Computed values

monoclinic Mg$_{2}$C$_{3}$ in No. 12, $\mathrm{B_{C}}$ defect (5-fold site), 1 in every 36 substituted; LDA (remark: doubtful: it includes the strain energy of another functional's geometry); energy of substitution: 1.30 eV
orthorhombic Ca$_{2}$AgGa$_{3}$Al$_{4}$ in No. 21, $\mathrm{Hg_{Ga}}$ defect (4-fold site), 1 in every 9 substituted; LDA (remark: doubtful: it includes the strain energy of another functional's geometry); energy of substitution: 0.11 eV
orthorhombic Sr$_{2}$PdSn$_{3}$ in No. 69, $\mathrm{Pt_{Pd}}$ defect, 1 in every 4 substituted; PBEsol; energy of substitution: -0.10 eV
rhombohedral silver fulminate (AgNCO), $\mathrm{Hg_{Ag}}$ defect, 1 in every 6 substituted; HSE06; energy of substitution: 1.60 eV
monoclinic La$_{2}$TaNbO$_{8}$ in No. 5, $\mathrm{As_{O}}$ defect (site 1 of 4), 1 in every 16 substituted; HSE06 (remark: doubtful: it includes the strain energy of another functional's geometry); energy of substitution: 7.23 eV
SnAg2BeSe4 in I-42m, B_{Be}, 1 of 4 replaced; PBEsol; energy of substitution: 1.73 eV
monoclinic Sn$_{2}$Ge$_{5}$ in No. 8, $\mathrm{B_{Ge}}$ defect (site 3 of 10), 1 in every 30 substituted; PBEsol; energy of substitution: 0.75 eV
BaIrGa6 in P4/mmm, K substituting for Ba, 1 in 4; HSE06; energy of substitution: 1.87 eV